Simulation summary

BaPbTiNbO6 (I4/mmm, tetragonal) was studied in HSE06 hybrid DFT (remark: doubtful: it includes the strain energy of another functional's geometry), where its formation energy from the elements equals -2.7 eV per atom. the intermetallic Ti3IrCo2 (101) surface (P4/mmm, tetragonal) (slab thickness = 8.4 Å) was studied in MACE-MPA-0 (machine-learned potential), where its surface energy equals 2.2 J m-2. Within r2SCAN meta-GGA, Ta7NbC8 (tantalum niobium carbide) (P2/m, monoclinic) is found to have a N(E) within ~0.4 eV of E_F of 0.306 states/eV per atom. hieratite (K2SiF6) was studied in DFT-LDA, where its conduction-band effective mass equals 0.56 m0.